Formula; Space group; System; Theory; Remark; Result
gas-phase reaction SiH3I → SiH2I + H; -; -; ωB97M-V//PBE0-D3(BJ); not checked against measurements; enthalpy of reaction at 298 K 377.5 kJ mol⁻¹
Cu; Fm-3m; I bound to a monovacancy; PBEsol on rescaled r2SCAN geometries; "not checked against measurements; the small cell strains the interstitial, raising its energy"; "log₁₀ c_v for 50% I trapping at 100 °C (c_v in vacancies per host atom) -61.6; log₁₀ c_v for 50% I trapping at 400 °C (c_v in vacancies per host atom) -33.6; log₁₀ c_v for 50% I trapping at 800 °C (c_v in vacancies per host atom) -20.6"
gas-phase CHF2⁺ production via e⁻ + CH2FCHF2 → CHF2⁺ + CH2F + 2e⁻; -; parent molecule: 1,1,2-trifluoroethane; ωB97M-V//ωB97X-D3(BJ); -; 0 K thermochemical limit for the reaction 12.60 eV
Sb in place of one Ta atom 1.2 Å below the Si-terminated TaSi2(10-12) surface; -; Sb relaxes off the site; RPBE on rescaled rev-vdW-DF2 geometries; "the same calculation in rev-vdW-DF2 missed its lab check on pure metals; reference state: metastable, as a structure with a displaced host atom lies lower"; E_seg (vs. equivalent site 4.2 Å deep, negative when this site is preferred) -3.34 eV
aluminum-doped tetragonal ZrO2 (space group P42/nmc) with Al on 6.25% of its cation sites and compensating vacancies on 1.56% of its O sites; -; Zr30Al2O63 SQS supercell, one configuration, matched to the polar phase's (001) plane at -3% biaxial strain, own lowest-energy orientation; HSE06 on r2SCAN+rVV10 geometries; the same calculation in r2SCAN+rVV10 missed its lab check; energy relative to the polar orthorhombic Pca2_1 film -34.9 meV per formula unit
otherwise H-covered 4H-SiC(0001) with bilayer steps; -; "reaction PH3(g) → PH2* + H* (dissociative adsorption; PH2 goes to the Si atom and H to the C atom) at an atom of a step's edge and a top atom bonded to it (bare C and bare Si), 2.62 nm² cell"; transition-state theory on RPBE//r2SCAN+rVV10; r2SCAN+rVV10 missed its lab check on barriers; "lg(r/s⁻¹) per free surface site, gas → TS, 1 Torr, 1100 °C 1.9; lg(r/s⁻¹) per free surface site, gas → TS, 1 Torr, 1350 °C 2.1; lg(r/s⁻¹) per free surface site, gas → TS, 1 Torr, 1600 °C 2.3; log k (base 10, s⁻¹) referenced to the adsorbed state, T = 1100 °C 10.4"
amorphous HfO2 surface bearing 6.7 OH groups per nm²; -; "bis(ethylcyclopentadienyl)ruthenium adsorbed on a full inhibitor layer of butanethiol (bound by BuSH + OH* → C4H9S* + H2O; 3.3 per nm²), 1.19 nm² periodic slab model"; ωB97M-V//r2SCAN+rVV10; "not checked against measurements; one patch of a glass that a learned potential made"; molecular adsorption energy (negative if bound) -0.96 eV
amorphous Ta2O5 surface bearing 4.7 OH groups per nm²; -; "reaction [C5H7O2]* + HfCl4 → Cl* + [C5H7O2]HfCl3* at a full inhibitor layer of acetylacetone (enol) (bound by Hacac + OH* → C5H7O2* + H2O; 3.1 per nm²), less one molecule per cell,, 1.27 nm² periodic slab model"; r2SCAN+rVV10; "not checked against measurements; one patch of a glass that a learned potential made; the slab has a lower form"; ΔE, separated reactants → adsorbed products -0.95 eV
aqueous cleavage of the In-N bond of In(OH)2(H2O)-NHIn(OH)2(H2O) (a cluster model of InN) by H2O2 (keeping its O-O bond); -; explicit solvation by 3 further H2O, 1 mol dm⁻³ etchant, mechanism in which the metal first coordinates the new ligand; LC-ωPBE-D3(BJ)/SMD//B3LYP-D4; "this method missed its lab check; the change with temperature is unreliable; the metal has fewer neighbors than in many solids, so may react far more easily than its film; the metal may hold too few waters; ωB97M-V's barriers on metals are below measured ones; forms with a further bridge, which can be much lower, were left out"; log10 of the Eyring rate constant per bond (s⁻¹) at 80 °C and 1 M etchant 2.4
the gas-phase dissociative ionization e⁻ + SiHF2I → SiHFI⁺ + F + 2 e⁻; -; -; r2SCAN-D4//ωB97X-D3(BJ); not checked against measurements; 0 K thermochemical limit for the reaction 14.36 eV
N impurity at the Σ5 (310)[001] symmetric tilt grain boundary in face-centered cubic Rh; -; one segregated atom for every 0.91 nm² of boundary; r2SCAN; not checked against measurements; free-surface segregation energy, ΔE_seg^FS, relative to interstitial solute in bulk Rh, for the lowest-energy site on either fracture surface (negative = segregation favored) -2.47 eV
pair of neutral Ni and Rh atoms in vacuum; -; zero of energy at infinitely separated atoms, lowest electronic state obtained; scalar-relativistic MP2; not checked against measurements; "two-body interaction energy at 1.3 Å separation 22.88 eV; two-body interaction energy at 2 Å separation -1.572 eV"
amorphous InGaZnO4 of low density (5.24 g/cm³); -; "O atom (bonded to 2 In and 1 Zn; 2.42 Å from the defect) at an O vacancy (charge +2; the missing O was bonded to 1 In, 1 Ga and 1 Zn; nearest metals In at 2.2 Å, Zn at 2.2 Å, Ga at 2.8 Å, Zn at 3.1 Å and In at 3.5 Å)"; r2SCAN; "not checked against measurements; a learned potential made the glass; includes a lasting rearrangement of the glass; without the cell's charged background, about 0.2 eV higher per unit of positive charge; with the core hole its sign may differ"; "ΔE_B(O 1s, initial state) with respect to the pristine-film O average 0.33 eV; initial-state O 1s core-level binding energy shift relative to the same atom in the defect-free structure 0.31 eV"
In-Ga-Zn oxide (amorphous, 3:1:2 metal atomic ratio); -; O atom (bonded to 2 In and 1 Ga at 1.83 to 2.43 Å), non-defective cell, melt-quench realization 3; LAK on r2SCAN geometries; "such values missed their lab check; a learned potential made the glass"; C_Q(¹⁷O) 5.64 MHz
gallium arsenide GaAs; -; Ru interstitial, global-minimum configuration found for each charge state; HSE06; -; "Fermi level above E_V at which the stable charge state changes between +1 and 0, for a hydrostatic volume change of -1.5% 0.608 eV; Fermi level above E_V at which the stable charge state changes between +1 and 0, for a hydrostatic volume change of +1.5% 0.579 eV; E_v-referenced +1/0 charge-state transition energy at -2% biaxial strain in the (001) plane, most favourable orientation 0.679 eV; E_v-referenced +1/0 charge-state transition energy at +2% biaxial strain in the (001) plane, most favourable orientation 0.512 eV; (+1/0) charge transition level above the VBM at -1% strain under uniaxial stress along [110], most favorable defect orientation 0.574 eV; (+1/0) charge transition level above the VBM at +1% strain under uniaxial stress along [110], most favorable defect orientation 0.572 eV"
one Zr atom on a perfect, vacancy-free 1T-HfS2 ML sheet (freestanding); -; -; rev-vdW-DF2 on r2SCAN+rVV10 geometries; not checked against measurements; "barrier to cross the sheet from its landing position 2.67 eV; permeation barrier across the sheet, referenced to the lowest-energy site 2.74 eV"
Al2O3 on As-terminated In0.5Ga0.5As(001); -; "As dangling bond (backed by one Al, one Ga and one In) (charge -1; 0.8 Å into the In0.5Ga0.5As from the interface; nearest its centre are As at 0.0 Å, Ga at 2.5 Å and Al at 2.5 Å) in a stack"; PBEsol on HSE06 geometries; "atoms' shifts narrowly missed their lab check; one small model of the interface; the alloy is an ordered stand-in"; "initial-state ΔBE(O 1s) due to the defect (single atom, lower ΔBE of 2 site types 3.4 Å from defect center) -0.36 eV; defect-induced O 1s XPS binding energy shift in the initial-state approximation for the one atom of the higher-valued of 2 types located 3.4 Å from the center of the defect -0.28 eV; initial-state contribution to the defect-induced O 1s binding-energy shift of an atom 3.6 Å from the defect's center -0.22 eV; initial-state contribution to the defect-induced O 1s binding-energy shift of an atom 3.7 Å from the defect's center -0.17 eV; initial-state contribution to the defect-induced As 3d binding-energy shift of an atom 3.8 Å from the defect's center -0.20 eV; initial-state contribution to the defect-induced Al 2p binding-energy shift of an atom 3.8 Å from the defect's center -0.14 eV"
R3m InGaZnO4 with 25% of the Ga atoms replaced by Ce (3.1×10²¹ cm⁻³); -; crystalline, Ga and Zn in distinct layers, ordered neutral dopants, lattice constants fixed at pristine r2SCAN values, SOC neglected; LAK on r2SCAN geometries; "the same calculation in HSE06 missed its lab check; the band is ill-defined, so it's taken as rigid; dopant states pin the Fermi level, so the carrier count is an estimate"; "Fermi level position above the VBM 2.774 eV; increase in the optical gap ΔE_g,opt 0.796 eV"
gaseous InFCl; -; name: chlorofluoroindium; binary-encounter-Bethe (BEB) theory on Hartree-Fock orbitals with an ωB97M-V threshold; not checked against measurements; "electron-impact TICS at 10 eV 0.0376 Å²; electron-impact TICS at 12 eV 0.210 Å²; electron-impact TICS at 15 eV 0.951 Å²; electron-impact TICS at 20 eV 2.60 Å²; electron-impact TICS at 30 eV 4.80 Å²; electron-impact TICS at 50 eV 6.94 Å²"
EtCp-covered IrAl(110) with Al/Ir termination; -; periodic surface cell of 1.02 square nanometres; optB88-vdW//rev-vdW-DF2; not checked against measurements; "average formation energy per adsorbate at a coverage of 1.0 nm⁻², relative to gas-phase CH4 and H2 5.75 eV; average formation energy per adsorbate at a coverage of 2.0 nm⁻², relative to gas-phase CH4 and H2 5.66 eV; average formation energy per adsorbate at a coverage of 2.9 nm⁻², relative to gas-phase CH4 and H2 5.99 eV; average formation energy per adsorbate at a coverage of 3.9 nm⁻², relative to gas-phase CH4 and H2 6.21 eV"
elementary step CH2C(CH2)CH2O* + O* → CH2C(CH2)CHO* + OH* on Ru(0001); -; -; harmonic transition-state theory on RPBE//rev-vdW-DF2; -; "log10 of the forward rate coefficient in s⁻¹ per surface site at 200 °C, for unit coverages of the reactants -1.6; log10 of the forward rate coefficient in s⁻¹ per surface site at 300 °C, for unit coverages of the reactants 1.0; log10 of the forward rate coefficient in s⁻¹ per surface site at 400 °C, for unit coverages of the reactants 2.8; log10 of the site-normalized backward rate constant in s⁻¹ at unit coverages, 300 °C 2.6"
gas-phase reaction Si(CH3)3(NHSi(CH3)3) + cyclo[NHSiH2NHSiH2] → Si(CH3)3(cyclo[NSiH2NHSiH2]) + Si(CH3)3(NH2); -; "second reactant: a molecular model of a silazane ring of two Si; surface modeled: silicon nitride"; PBE0-D3(BJ)//ωB97X-D3(BJ); "not checked against measurements; a structure keeps a stray imaginary mode"; ΔH_rxn at 298 K -13.9 kJ mol⁻¹
rearranged NH2- and NH-terminated amorphous Si3N4 surface at an adsorbed HF coverage of 5.2 nm⁻²; -; in-plane supercell area: 1.16 nm2; r2SCAN+rVV10; "a rebuilt layer, which a real surface needn't reach; one patch of a glass that a learned potential made"; "mean net atomic charge (Bader) of added F with 1 Si neighbors -0.89 e; average F-Si distance for added F with 1 bonded Si neighbors 1.609 Å"
gaseous B(NMe2)2; -; -; ωB97M-V//PBE0-D3(BJ); -; ground-state spin multiplicity 2
BN; F-43m; As on N's site, neutral, 1e20 defects/cm³; HSE06 (partly with r2SCAN force constants) + T-matrix and Boltzmann transport; the same calculation in r2SCAN missed its lab check; "phonon heat conductivity at a temperature of 200 K 564 W/m-K; phonon heat conductivity at a temperature of 400 K 314 W/m-K; phonon heat conductivity at a temperature of 600 K 268 W/m-K"
In-Ga-Zn oxide (amorphous, 1:4:1 metal atomic ratio); -; "In atom (bonded to 5 O and 1 H; to 6 O without the defect; 1.99 Å from the defect) at interstitial H (charge -1; as H on metal; nearest metals In at 1.9 Å, In at 2.0 Å, Zn at 2.8 Å, In at 2.9 Å and Ga at 3.2 Å)"; r2SCAN; "such values missed their lab check, which had only other elements; a learned potential made the glass; usually not the lowest form at this charge"; "¹¹⁵In quadrupolar coupling constant C_Q 177 MHz; η (EFG) 0.47"
bare Au(111); -; ordered monolayer of the phosphonic acid C8H19O3P (R-PO(OH)2 → RPO3H* + ½ H2, R = octyl); optB88-vdW on rev-vdW-DF2 geometries; "not checked against measurements; without the herringbone reconstruction; a small difference, which magnifies errors"; "incremental reaction energy per added molecule (3.43 → 3.92 nm⁻², negative if exothermic) -1.3 eV; incremental reaction energy per added molecule (3.92 → 4.58 nm⁻², negative if exothermic) -1.9 eV"
ferroelectric orthorhombic ZrO2; -; vanadium substitutional on Zr; HSE06; -; "nearest-neighbour V–O distance, charge state +1 1.66 Å; off-center displacement of V (charge state +1) 0.23 Å; nearest-neighbour V–O distance, charge state 0 1.71 Å; off-center displacement of V (charge state 0) 0.27 Å; nearest-neighbour V–O distance, charge state -1 2.03 Å; off-center displacement of V (charge state -1) 0.11 Å"
amorphous Al2O3 surface bearing 7.2 OH groups per nm²; -; "Mo(CO)6 adsorbed on a full inhibitor layer of HCOOH (bound by HCOOH + OH* → CHO2* + H2O; 4.5 per nm²), less one molecule per cell,, lateral cell area 1.11 nm², under 10 Pa of gas"; transition-state theory on optB88-vdW//r2SCAN+rVV10; "not checked against measurements; one patch of a glass that a learned potential made; the slab has a lower form; with estimated vibrations"; log10 of the equilibrium site occupancy (fraction of sites) by the intact molecule at 250 °C, neglecting reactions -5.6
surface reaction H2* + Cl* → HCl* + H* on the Co/Si-terminated CoSi(100) surface; -; -; RPBE//rev-vdW-DF2; not checked against measurements; Δ_rE for separately adsorbed species 1.10 eV
amorphous hydrogenated silicon carbide (a-SiC:H) containing 42 at.% hydrogen (Si40C44H60 model); -; reaction Si-Si + NH3 → Si-NH2 + H-Si of one molecule with one Si-Si bond, at one 2.33 Å bond picked as typical, with the attacked Si bonded to 1 H, 1 C and 2 Si, and the leaving Si to 3 C and 1 Si at angles of 99°, 103° and 114° to the bond, before the molecule comes; r2SCAN+rVV10; the glass is a bond-switching model; "partial charge of the attacked silicon from Bader analysis 1.09 e; AIM charge on the departing silicon atom 2.09 e"
amorphous SiO2 surface bearing 4.1 OH groups per nm²; -; "reaction O-[C3H9Si]* + Ru(EtCp)(dmpd) → O-Ru(EtCp)* + [C3H9Si]dmpd (Ru(EtCp)(dmpd) = (2,4-dimethylpentadienyl)(ethylcyclopentadienyl)ruthenium) at a full inhibitor layer of (dimethylamino)trimethylsilane (bound by SiMe3(NMe2) + H* → SiC3H9* + C2H7N; 2.8 per nm²), less one molecule per cell,, lateral cell area 1.45 nm², under 10 Pa of gas"; transition-state theory on ωB97M-V//r2SCAN+rVV10; "not checked against measurements; a higher saddle may lie on the way; from a constrained structure, not a true saddle; one patch of a glass that a learned potential made; the slab has a lower form; with estimated vibrations"; log10 of the rate constant from the adsorbed state in s⁻¹ at 250 °C -13.6